{"compound": "OCH₃-terminated α-cristobalite SiO₂(101) at 4.9 OCH₃ nm⁻²", "system": "etch step (*O)3Si(OCH3) + H2O(g) → (*O)3Si(OH) + CH3OH(g) (H2O replacing OCH3), 1.63 nm² cell", "method": "HSE06-D3(BJ)//r²SCAN+rVV10 with a ωB97M-V cluster correction", "remark": "r2SCAN+rVV10 missed its lab check on barriers", "intrinsic activation barrier (referenced to the adsorbed reactants) [eV]": 1.58, "transition state energy ETS referenced to the free reactants [eV]": 1.16, "backward barrier from the surface-bound products [eV]": 1.35}